PBEsol gives NaLiZnSe2 (P3m1) a volume of 20.6 Å³ per atom.